Q: What does DFT (r2SCAN) give for Sr4ZnAu [P4/mmm]?
A: The DOS near EF (about ±0.2 eV) is 1.367 states/eV per atom, the ħω_p (directional average) is 2.970 eV, the ħω_p,ab is 2.870 eV, the ħω_p,c is 3.161 eV, the bulk resistivity × MFP, directional mean is 17.34 10⁻¹⁶ Ω m² and the ab-plane ρ × λ is 18.36 10⁻¹⁶ Ω m².

Q: What does PET-OMAD-S (machine-learned potential) give for Pt1 Ti1 Zr2 [Ama2, no. 40] (remark: without LO-TO splitting)?
A: The highest-frequency Γ mode without LO–TO splitting is 266 cm^-1.

Q: What does DFT (r2SCAN) give for MnP-type NiSi [Pnma] (+1% biaxial strain in the (100) plane)?
A: The longest Si–neighbour distance in the first coordination sphere is 2.651 Å and the ε⊥ (normal to the (100) plane) is -0.805 %.

Task: estimate the RS-DDH result for Ag1 Se4 Si1 Tl1 [I4̄, no. 82].
Answer: calculated E_gap 1.30 eV

Q: What does DFT (r2SCAN) give for Ga5 P3 Sb2 [R3m, no. 160] (biaxial ε∥ = +3%, (112̄0) plane)?
A: The strain energy is 18.73 meV/atom and the avg. in-plane stress (+ = tension) is 4.155 GPa.

Q: What does PET-OMat-S (machine-learned potential) give for Ca1 Hf1 Pt2 Sn1 [I4̄m2, no. 119]?
A: The formation energy from the elements is -0.84 eV/atom.

Q: What does DFT (r2SCAN) give for Hf3ZrC2N2 [P4mm] (on the lattice of Hf3TiC2N2)?
A: The calculated E_gap is 0.00 eV.

Task: estimate the DFT (PBEsol) result for Al1 Ga1 K2 O4 [P2/m, no. 10].
Answer: CBM effective mass 0.36 mₑ

Task: estimate the DFT (r2SCAN) result for HfMo3CN3 [Amm2].
Answer: DOS near EF (about ±0.2 eV) 0.420 states/eV per atom

Task: estimate the Stillinger-Weber (force field) result for Cd6 S1 Te5 [C222, no. 21] (remark: without LO-TO splitting).
Answer: highest-frequency Γ mode without LO–TO splitting 331 cm^-1

Task: estimate the SCAN result for rock-salt InP [Fm-3m] (+1% biaxial strain in the (110) plane).
Answer: DOS near EF (about ±0.2 eV) 0.515 states/eV per atom and average vF 7.147 10⁵ m/s

Q: What does DFT (LDA) give for Ir3 Ni1 Sc4 [I4/mmm, no. 139]?
A: The DOS near EF (about ±0.2 eV) is 0.435 states/eV per atom.